When a surface N atom (bonded to H and 2 Si; 0.3 Å below the adsorbate-free surface's top heavy atom) beside reacted HBr (split into Br (on Si) and H (on N)) on clean β-Si3N4(0001) slab (coverage = 0.67/nm2) is calculated with HSE06 ΔSCF on r2SCAN+rVV10 geometries (remark: its lab check passed, but had no case like this; the surface is metastable, as it has a lower form; other products may be lower), the N 1s binding energy (referenced to the vacuum level of the adsorbate-free surface, calibrated to one measured line) is 403.52 eV and the N 1s chemical shift referenced to the substrate's own N 1s line is 0.86 eV. When fluorine substituting for oxygen in amorphous gallium zinc oxide with Ga:Zn = 1:1 (at an O site with original Ga–O bond lengths of 1.88, 1.88 and 1.97 Å) is calculated with HISS (remark: a learned potential made the glass; not checked against measurements; one site in one model), the (−1/+1) CTL below the CBM is 0.26 eV. We ran LAK on F on O's site in a stack of orthorhombic Hf0.5Zr0.5O2 between W(001) electrodes with 6.0 more O per nm² (interface 1, 2.4 Å from the electrode's outermost plane, site bonded to 1 W and 2 Zr, 7.5×10¹³ /cm²) (remark: one site in one model; far spins add noise; not checked against measurements) and found that its formation energy with the electron reservoir at the electrode Fermi level and F2 and O2 molecules as the atomic reservoirs is -0.32 eV. We ran transition-state theory on r2SCAN+rVV10 on the reaction NH2* + aniline → NHPh* + NH3 (surface group's replacement) on amorphous Si2N2O with 1.7 NH2, 3.4 OH and 3.4 NH per nm² (calculated in a cell of 1.18 square nanometers) (remark: not checked against measurements; a higher saddle may lie on the way; its edge-sharing tetrahedra may be unusually reactive; one patch of a glass that a learned potential made) and found that its log10 k for the surface reaction of the adsorbed reactant (k in s⁻¹, 100 °C) is -8.7, its log10 k for the surface reaction of the adsorbed reactant (k in s⁻¹, 200 °C) is -4.4, its log10 k for the surface reaction of the adsorbed reactant (k in s⁻¹, 300 °C) is -1.6 and its log10 k for the surface reaction of the adsorbed reactant (k in s⁻¹, 400 °C) is 0.3. We ran transition-state theory on HSE06-D3(BJ)//r2SCAN+rVV10 with a ωB97M-V cluster correction on the etch step (*Si)2GeCl2 + Cl2(g) → (*Si)GeCl3 + *SiCl (Cl2 breaking the Ge-Si back bond; once the site has reacted with 1 Cl2) on Si0.5Ge0.5(100)-(2×1), with one Cl on each dimer atom (at a site where one Ge atom starts bonded to Cl at 2.14, Cl at 2.24, Si at 2.37, Si at 2.46 Å, 1.22 nm² cell) (remark: r2SCAN+rVV10 missed its lab check on barriers; a lower path may exist; includes the strain of a crowded layer; one random arrangement of the alloy) and found that its log10 of the gas-surface reaction rate per open site in s⁻¹ at 1 Torr and 25 °C, gas phase as the initial state is -11.2, its log10 of the gas-surface reaction rate per open site in s⁻¹ at 1 Torr and 250 °C, gas phase as the initial state is -5.5, its log10 of the gas-surface reaction rate per open site in s⁻¹ at 1 Torr and 600 °C, gas phase as the initial state is -2.2, its log10 k (k in s⁻¹) at 25 °C, starting from the adsorbed state is -5.0 and its log10 k (k in s⁻¹) at 250 °C, starting from the adsorbed state is 2.0. When the gas-phase reaction cyclo[CH2CH2CH2CH2CH2CH2CH2CH2] → cyclo[CH2CH2CH2CH2CH2CH2CH2CH] + H is calculated with CCSD(T)//PBE0-D3(BJ), the molar enthalpy of reaction at 298 K is 393.8 kJ mol⁻¹. When a C atom (bonded to 3 H and C) of intact adsorbed EtOH on clean GaAs(110) surface (coverage = 0.74/nm2) is calculated with r2SCAN+rVV10, the C-H bond distance is 1.09 angstrom, the interatomic distance between bonded C atoms is 1.51 angstrom and the vertical offset Δz from the highest non-H atom of the pre-adsorption surface is 3.3 angstrom. When Mo impurity in Ru (ruthenium metal) (P63/mmc, no. 194) is calculated with RPBE on r2SCAN geometries (remark: the same calculation in r2SCAN missed its lab check on differences between solutes), the activation energy for vacancy-mediated diffusion at equilibrium, referenced to the most stable site is 4.77 eV. When [MoO2F2(OH)2]3− in water (distorted O_h, 2S+1 = 2) is calculated with ωB97M-V/SMD//B3LYP-D4 with no outer waters, the highest occupied molecular orbital (HOMO) energy is -6.468 eV, the lowest unoccupied MO energy (orbital may be spatially diffuse) is 1.107 eV, the Gibbs energy of solvation in a continuum solvent is -1940.2 kJ mol⁻¹ and the μ about the COM is 2.67 D. We ran PBEsol + Boltzmann transport with a constant mean free path on BaAu2 intermetallic (P6/mmm, no. 191) (r2SCAN-optimized geometry) (remark: not checked against measurements) and found that its orbital magnetoresistance with the field perpendicular to the current (three-axis average, field × mean free path = 100 T nm) is 1.2 %, its orbital magnetoresistance with the field perpendicular to the current (three-axis average, field × mean free path = 1000 T nm) is 42 %, its relative resistivity change from orbital motion in a longitudinal magnetic field, averaged over three axes at Bℓ = 100 T nm is 0.77 % and its relative resistivity change from orbital motion in a longitudinal magnetic field, averaged over three axes at Bℓ = 1000 T nm is 12 %. When one Hf atom filling a single Al vacancy 2.1 Å beneath the Al/Co-terminated (110) facet of CoAl is calculated with r2SCAN+rVV10 on rescaled rev-vdW-DF2 geometries (remark: the same calculation in rev-vdW-DF2 missed its lab check on pure metals; the slab may have a lower magnetic state), the formation energy of substitutional Hf on the Al site (referenced to the elemental solids) is 0.48 eV and the solute segregation energy (zero at the corresponding site 4.1 Å deep, negative where this site is more stable) is -0.29 eV. We ran BEEF-vdW on rev-vdW-DF2 geometries on an ordered monolayer of the thiol C12H10S (R-SH → RS* + ½ H2, R = biphenyl-4-yl) on bare Cu(100) substrate (areal density 5.26 nm⁻², 2-molecule supercell) (remark: this kind of calculation missed its lab check; without the metal adatoms that real thiolates bind; such changes were mostly too negative) and found that its ΔΦ is -1.46 eV.